α-cristobalite SiO2(101) with 4.9 single silanols per nm², reaction O-H* + SiHCl3 → O-SiCl3* + H2 (first ligand exchange), 1.63 nm² cell by HSE06-D3(BJ)//r²SCAN+rVV10 with a ωB97M-V cluster correction (remark: r2SCAN+rVV10 missed its lab check on barriers) => ΔE‡ relative to the adsorbed reactants 1.60 eV, relative energy of the TS (separated reactants = 0) 1.09 eV, reverse activation energy relative to the adsorbed products 2.48 eV, overall barrier height including desorption, max(Ej − Ei) over all states i and later states j 1.60 eV
Si(111), with one F on each top Si atom, etch step ClF3(g) → ClF (near the surface, with no covalent bond to it) + 2 F (together on the site's own Si), with the surface's Si-Si (the named bond) parted (the first reaction of ClF3 near the Si-Si back bond of (*Si)3SiF), 1.15 nm² cell by HSE06-D3(BJ)//r²SCAN+rVV10 (remark: r2SCAN+rVV10 missed its lab check on barriers; a structure isn't fully relaxed; another bond may react more easily) => reaction barrier with respect to the adsorbed reactant 0.37 eV, transition-state energy vs. reactants at infinite separation 0.22 eV, effective barrier, defined as the largest rise from any state to a later state 0.37 eV